Calculated properties

Sr2Pd3CuZn4 in P-4m2 / optB88-vdW / density of states within about 0.4 eV of the Fermi level: 0.369 states/eV per atom
D022 VAl3 in I4/mmm, Pd substituting for Al (site 1 of 2), 1 in 27 / BLYP / density of states within about 0.4 eV of the Fermi level: 0.469 states/eV per atom